the reaction Ti(CH3)Cl3* → TiCl3* + CH3* on Al-terminated γ-TiAl(110) precovered with 8.8 Cl per nm², 1.37 nm² cell
functional: harmonic transition-state theory on RPBE//rev-vdW-DF2
remark: the layer has a lower arrangement that the search missed; the surface itself rearranges; counts from the reactant's rearranged layer; the top may be too high, as its layer is in a higher form than the reactant's; the search may have missed a lower arrangement of the layer; may include a further rebuilding of the surface; the layer is metastable; no saddle, and the path may rise further; may be too fast, as any rise to the separated fragments isn't counted
log10(sr) at 300 °C, with sr the reactive sticking coefficient without blocking by the layer: -40.5

O₂* → 2 O* on the Si-terminated (112) surface of tetragonal WSi₂ with 12.9 preadsorbed O atoms per nm², surface cell area 1.24 nm²
functional: harmonic transition-state theory on optB88-vdW//rev-vdW-DF2
remark: the same calculation in rev-vdW-DF2 missed its lab check on clean surfaces' barriers; the surface itself rearranges; the layer rearranges into a higher form than its reference, and a lower one may exist; may include a further rebuilding of the surface; any barrier to entering the layer is left out
log10(sr) at 300 °C, with sr the reactive sticking coefficient without blocking by the layer: 0.0

reaction HI* → H* + I* on Ru(0001) precovered with 2.5 acac per nm², 1.59 nm² cell, acac: acetylacetonate
functional: harmonic transition-state theory on optB88-vdW//rev-vdW-DF2
remark: the same calculation in rev-vdW-DF2 missed its lab check on clean surfaces' barriers; the layer rearranges into a higher form than its reference, and a lower one may exist; a lower path, on which other bonds change too, may exist; any barrier to entering the layer is left out; the saddle is mainly another motion than the bond's breaking
log10(sr) at 300 °C, with sr the reactive sticking coefficient without blocking by the layer: -1.6

reaction RhCp(CO)2* → Rh(CO)2* + (Cp)* on Rh(211) precovered with 11.2 H per nm², surface cell area 1.78 nm²
functional: harmonic transition-state theory on r2SCAN+rVV10//rev-vdW-DF2
remark: the same calculation in rev-vdW-DF2 missed its lab check on clean surfaces' barriers; only an estimate, as no saddle converged; the slab's lower magnetic state isn't used; may be too fast, as any rise to the separated fragments isn't counted
log10(sr) at 300 °C, with sr the reactive sticking coefficient without blocking by the layer: 0.0